Computed values

| compound | symmetry | method | result |
|---|---|---|---|
| NbMo₃ | #65 | DFT (PBEsol) | electronic density of states near the Fermi level (within about 0.2 eV) 0.508 states/eV per atom; Fermi velocity averaged over the Fermi surface 7.185 10⁵ m/s |
| SnSb2O6 | R3 | DFT (PBEsol) | G_VRH 19.24 GPa; Hill-averaged Young's modulus 50.50 GPa; single-crystal elastic constant C11 72.89 GPa; single-crystal elastic constant C12 54.83 GPa; single-crystal elastic constant C13 2.70 GPa |